First-principles data

According to r2SCAN+U, BaBiFeTiO$_{6}$(112) surface (No. 26) has an E$_{surf}$ of 1.1 J m-2.
At the r2SCANh level, Ga$_{2}$GeSi$_{2}$As$_{2}$Se$_{2}$ (No. 4) shows a volume per atom of 23 Å³/atom.
At the r2SCAN+rVV10 level, LiHgTaS4 (I-4) shows a net magnetization of 0.0 μ_B/atom.
According to r²SCAN, BiCuOSe (bismuth copper selenium oxide) (No. 129) has a volume per atom of 17 Å³/atom.
According to r²SCAN, Zn$_{5}$Ga$_{12}$O$_{2}$N$_{14}$(410) surface (No. 6) has an E$_{surf}$ of 1.6 J m-2.
At the r2SCAN+rVV10, from the Fermi surface level, MoO$_{2}$F (No. 152) shows an average plasma frequency of 4.02 eV.
At the r²SCAN level, Tl2Pb2O3 (C2/c) shows a calculated minimum direct band gap of 1.76 eV.
At the the Bethe-Salpeter equation (on r2SCAN's bands) level, Ba$_{3}$PdO$_{4}$ (No. 139) shows a lowest singlet exciton binding energy from the Bethe–Salpeter equation of 1.494 eV, an energy of the first bright exciton relative to the lowest singlet exciton of 1214 meV, an energy of the first non-dark singlet exciton relative to the lowest singlet of 1214 meV, a total oscillator strength of the first bright excitonic transition of 0.77 per nm³, a first bright exciton's oscillator strength in its most strongly absorbed polarisation of 1.2 per nm³ and an exciton singlet–triplet splitting of 422.4 meV.
At the r²SCAN level, TiTa3V2C (Fd-3m) shows a density of 11.42 g/cm³, a signed distance to the hull of all other phases (positive above) of 100 meV atom⁻¹, an E$_{coh}$ per atom of 6.78 eV atom⁻¹ and a density of states at the Fermi level of 0.69 per eV per atom.
According to r²SCAN, SrSn$_{2}$Bi (No. 123) has a volume per atom of 30 Å³/atom.
According to r²SCAN, VO$_{2}$F (vanadium dioxide fluoride) (No. 176) has a net magnetization of 0.0 μ_B/atom.
At the r2SCAN+rVV10 level, Cs$_{2}$CdSnTe$_{4}$(11$\bar{2}$) surface (No. 15) shows an E$_{surf}$ of 0.2 J m-2.